DFT results

Mn solute at the Σ5(310)[001] STGB in fcc Ir, Ir-site substitution at the site of greatest compression, GB area per solute 0.94 nm² / r2SCAN meta-GGA (remark: this method missed its lab check) / solute binding energy relative to a substitutional site in bulk Ir, negative if bound -0.01 eV